PBE0-D3(BJ)//ωB97X-D3(BJ) predicts that the gas-phase dissociation Se(NH2)(OiPr) → Se(NH2) + OiPr (remark: not checked against measurements) has a D_0 of 2.16 eV.

B2GP-PLYP-D3(BJ)//ωB97X-D3(BJ) predicts that the gas-phase dissociation InMe(Me-amd) → InMe + Me-amd (Me-amd: N,N'-dimethylacetamidinato) (remark: not checked against measurements) has a D_0 of 2.05 eV.

PBE0-D3(BJ)//ωB97X-D3(BJ) predicts that the dissociation of the gas-phase dimer (CuCl)2 into two CuCl monomers (remark: not checked against measurements) has a D_0 of 2.20 eV.

r2SCAN-D4//ωB97X-D3(BJ) gives the gas-phase dissociation SnMe3(O2CH) → SnMe3 + O2CH (remark: not checked against measurements) a D_0 of 3.93 eV.

B2GP-PLYP-D3(BJ)//ωB97X-D3(BJ) gives the gas-phase dissociation Hf(NMe2)(OH)3 → Hf(OH)3 + NMe2 (remark: not checked against measurements) a D_0 of 4.03 eV.

ωB97M-V//ωB97X-D3(BJ) gives vapor-phase GeH3(OH) splitting into neutral GeH3 and OH fragments (remark: not checked against measurements) a D_0 of 4.20 eV.

r2SCAN-D4//ωB97X-D3(BJ) gives the gas-phase dissociation Se(OH)(OEt) → Se(OH) + OEt (remark: not checked against measurements; a structure keeps a stray imaginary mode) a D_0 of 2.25 eV.

ωB97M-V//ωB97X-D3(BJ) gives the gas-phase dissociation RhCp(NMe3) → Rh(NMe3) + Cp (remark: not checked against measurements) a D_0 of 3.35 eV.

r2SCAN-D4//ωB97X-D3(BJ) gives the gas-phase dissociation SnEtCl2 → SnCl2 + C2H5 (remark: not checked against measurements) a D_0 of 0.81 eV.

ωB97M-V//ωB97X-D3(BJ) predicts that the gas-phase dissociation Zr(OMe)3 → Zr(OMe)2 + OCH3 (remark: not checked against measurements; a ground state's spin is unsure; spin-contaminated) has a D_0 of 5.08 eV.

CCSD(T)//ωB97X-D3(BJ) gives the unimolecular decomposition of C2H5Br(g) to CH2BrCH2(g) and H(g) (parent molecule: bromoethane) (remark: not checked against measurements) a D_0 of 4.23 eV.

r2SCAN-D4//ωB97X-D3(BJ) gives the gas-phase dissociation MoCpF → MoF + Cp (remark: not checked against measurements) a D_0 of 3.75 eV.